Na1 O6 Sr2 W1 (P21/c); DFT (r2SCAN); size of the Sr NMR quadrupolar coupling C_Q: 26.2 MHz; position of the highest-frequency peak in the strontium NQR spectrum: 4.36 MHz; EFG V_zz (W): 8.66 ×10²¹ V/m²; η_Q(W): 0.73
S4 Se3 Y8 (C2/m); DFT (r2SCAN); volume per atom: 23.5 Å³/atom
Ta5Nb2Co6 (R-3m); DFT (r2SCAN); volume per atom: 14.2 Å³/atom
In1 Pd4 Pt2 (C2/m); DFT (r2SCAN); formation energy: -0.30 eV/atom
B2 Ni5 Y1 (Immm); DFT (r2SCAN); volume-normalized absorption cross section of a small nanosphere in water (400–700 nm): 16 μm²/μm³; volume-normalized absorption cross section of a small nanosphere in water (700–1350 nm): 3.8 μm²/μm³
Au2 Ca3 Sn1 (P4/mmm); DFT (r2SCAN); volume per atom: 24.9 Å³/atom
Al1 Pt1 Y4 Zn2 (R-3m); DFT (r2SCAN); bare Drude plasma energy: 3.58 eV; minimum unscreened plasma energy over polarizations: 3.51 eV; lowest bulk plasmon energy: 12.87 eV; solar absorptance α_s (opaque): 45 %; T_vis of a 10 nm film: 28 %; bandwidth of hyperbolic dispersion: 0.00 eV
Fe6 Ge1 Ir1 (R-3m); DFT (r2SCAN); ⟨V_Bader⟩(Fe): 11.0 Å³; ⟨V_Bader⟩(Ir): 18.7 Å³; ⟨V_Bader⟩(Ge): 15.1 Å³
Cl1 O1 Tl1 (Pmmn); r2SCAN+rVV10; a-axis electron effective mass: 0.24 m_e; electron effective mass along the b axis: 0.28 m_e; conduction-band effective mass along c: 0.35 m_e
Y2Te3 (C2/m); r2SCAN shifted to the HSE06 gap + spin-orbit coupling; calculated absorption edge offset above E_g: 1.09 eV; E_onset (direct absorption, α = 10/μm): 2.20 eV; absorption coefficient at 589 nm from direct transitions: 4.6 per μm; ideal solar cell efficiency for a 0.5 μm thick absorber with direct absorption only: 8.4 %
Ca1 Li2 Np1 S4 (I-4m2); DFT (r2SCAN); volume per atom: 21.0 Å³/atom
NaLi2YAs2 (P-3m1); DFT (r2SCAN); volume per atom: 19.0 Å³/atom